K<sub>6</sub>RaBr<sub>8</sub> (space group Fm-3m, #225); r2SCAN+rVV10; theoretical direct gap E<sub>g</sub>,dir with spin-orbit coupling included: 4.84 eV
Y6As5Se (space group C2/m); r2SCAN; N_4d(E<sub>F</sub>) of Y in states/(eV·Y atom): 0.27; N_4s(E<sub>F</sub>) of As in states/(eV·As atom): 0.001; N_4p(E<sub>F</sub>) of As in states/(eV·As atom): 0.052; N_4p(E<sub>F</sub>) of Se in states/(eV·Se atom): 0.037
YAgS<sub>2</sub> (space group P3m1, #156); r2SCAN; effective mass of holes in the a–b plane: 1.9 m₀; m<sub>h</sub>* (∥ c): 0.63 m₀
La<sub>2</sub>MoSiO<sub>8</sub> (space group P2<sub>1</sub>/c, #14); r2SCAN+SOC; spin-splitting energy ΔE (VB): 0.00 meV; spin-splitting coefficient α<sub>VB</sub>: 0.00 eV Å; spin splitting of the conduction band: 0.00 meV; conduction band spin splitting parameter α<sub>c</sub>: 0.00 eV Å
V<sub>3</sub>W<sub>3</sub>B<sub>8</sub> (space group Pmm2, #25); r2SCAN; ⟨q<sub>Bader</sub>⟩(V): 1.27 e; ⟨q<sub>Bader</sub>⟩(W): 0.74 e; ⟨q<sub>Bader</sub>⟩(B): -0.75 e
X1-lanthanum oxyorthosilicate; r2SCAN; avg. Bader vol. (La): 18.4 Å^3; avg. Bader vol. (Si): 2.9 Å^3; avg. Bader vol. (O): 15.5 Å^3
Pd<sub>6</sub>Ag<sub>3</sub>Sb (space group P2<sub>1</sub>/m, #11); r2SCAN; antimony electric field gradient (V<sub>zz</sub>): -8.68 ×10²¹ V/m²; η<sub>Q</sub>(Sb): 0.61; Sb NQCC (absolute value): 114 MHz; highest NQR transition frequency for Sb: 32.2 MHz
CsCmPo<sub>2</sub> (space group R-3m, #166); r2SCAN+rVV10; average electron effective mass: 0.56 m₀
SrMg5Al2 (space group Immm); r2SCAN; elastic stiffness constant C<sub>11</sub>: 60.2 GPa; elastic stiffness constant C<sub>12</sub>: 20.8 GPa; elastic stiffness constant C<sub>13</sub>: 29.5 GPa; elastic stiffness constant C<sub>22</sub>: 90.3 GPa; elastic stiffness constant C<sub>23</sub>: 13.4 GPa; elastic stiffness constant C<sub>33</sub>: 72.6 GPa
AgZnGa5 (space group C2/c); r2SCAN; CIELAB lightness: 94; CIELAB a*: 0.00; b*: 0.00; CIELAB chroma C*: 1
Nd2W2O9 (space group P21/c); r2SCAN shifted to the HSE06 gap; refractive index at 45° from [001] at a wavelength of 589 nm: 2.15; RI at 589 nm (along b): 2.20; n(589 nm) at 27° from the a axis: 2.28
C<sub>2</sub>O<sub>2</sub>Cl<sub>2</sub> (space group Pbca, #61); r2SCAN+rVV10 shifted to the HSE06 gap; E<sub>onset</sub> (direct absorption, α = 1/μm): 4.29 eV; theoretical absorption onset relative to the band gap: 0.08 eV; E<sub>onset</sub> (direct absorption, α = 10/μm): 5.21 eV; direct absorption coefficient at 589 nm: 0.00 per μm; ideal solar cell efficiency for a 0.5 μm thick absorber with direct absorption only: 0.0 %
SrCaGe<sub>4</sub> (space group F-43m, #216); r2SCAN shifted to the HSE06 gap (remark: The value of refractive_index_at_long_wavelengths lies beyond what a crystal can have, so it's doubtful); static index of refraction (electronic only): 9.34; ion-clamped dielectric constant: 87.2; n(589 nm): 1.41; E<sub>onset</sub> (direct absorption, α = 1/μm): 0.37 eV; theoretical absorption onset relative to the band gap: 0.10 eV; E<sub>onset</sub> (direct absorption, α = 10/μm): 0.65 eV
TiNi<sub>9</sub>Al<sub>2</sub> (space group P4/mmm, #123); r2SCAN; net magnetization: 0.1 μB per atom
LuIrZn<sub>4</sub> (space group F-43m, #216); r2SCAN; spin-orbit-corrected cohesive energy E<sub>coh</sub>: 3.25 eV per atom
C₁₃H₁₁CoNO₆ (space group P1̄, triclinic); r2SCAN+rVV10; net magnetization: 0.1 μB per atom